Experimentally, CaF2 (Fm-3m) has a thermal conductivity of 9.7 W/(m K) (Kodak Irtran 3). Experimentally, CaF2 (fluorite, Fm-3m) has a thermal conductivity of 9.7 W/(m K) (300 K) and a thermal conductivity of 9.71 W/(m K). CaF2 (calcium fluoride) in P4_2/mnm was studied in PET-MAD-S 1.6 (machine-learned potential), where its isotropic average of the lattice thermal conductivity tensor at 300 K equals 6.848 W/m·K, its lattice thermal conductivity perpendicular to the c axis at 300 K equals 5.717 W/m·K, its κL along the c axis at 300 K equals 9.109 W/m·K and its average lattice thermal conductivity of the isotopically pure crystal at 300 K equals 6.867 W/m·K.